DFT results

Cu2TcO3 (P63/mcm) by r²SCAN+U → maximum atomic magnetic moment μ_max 1.73 μ_B, volume magnetization μ0M 0.00 T, lowest energy among non-FM spin configurations, referenced to FM -11 meV per magnetic atom
YCrNbO7 (P-1), no spin by r²SCAN+rVV10 → theoretical density 4.45 g/cc, crystal binding energy relative to isolated atoms 6.25 eV/atom
hexagonal LaBeGa (No. 187), (10-11) surface by r2SCAN → surface energy 1.01 J/m^2
rhombohedral Sn2NbSiS6 (No. 166) by r²SCAN+rVV10 → average volume per atom 22.5 A^3/atom
triclinic NiWSiO6 (No. 1) by r²SCAN+U → calculated band gap Eg 2.75 eV
Co2TaAl (Fm-3m) by PBEsol → shear modulus 109 GPa, modulus of elasticity 281 GPa
tetragonal BaGeBi2 (No. 122), (321) surface by r²SCAN+rVV10 → surface energy 0.40 J/m^2
monoclinic Nb2MoO6 (No. 11) by r2SCAN → average volume per atom 11.2 A^3/atom
triclinic Mg4In2O6(O2) (No. 2) by r2SCAN → theoretical density 4.64 g/cc, E_hull (compound itself excluded from the hull) 163 meV per atom, crystal binding energy relative to isolated atoms 4.65 eV/atom
rhombohedral Cu3Fe3Se8 (No. 166) by r2SCAN (remark: the magnetic order is undecided) → magnetization M 0.20 μB per atom
tetragonal Gd2Mo2O7 (No. 88) by r²SCAN+U → energy by which the lowest altermagnetic ordering is favored over its best non-AM competitor -17.8 meV per magnetic atom
SrCrSnAs2 (P4/nmm) by r2SCAN → average volume per atom 26.0 A^3/atom